DFT results

According to PBEsol, the (110) surface plane of L21 MnRh₂Al (8.4 Å thick) has a calculated electronic band gap of 0.00 eV.
According to PBEsol, MgHfPtZn (space group F-43m) has a calculated electronic band gap of 0.00 eV.
According to HSE06, the (110) surface plane of Ti₃Te₄ (space group C2/m) (10.7 Å thick) has a calculated electronic band gap of 0.00 eV.
At the HSE06 level, the (112̄0) surface plane of IrRh₂Pt (space group R3̄m) (5.4 Å thick) shows a calculated electronic band gap of 0.00 eV.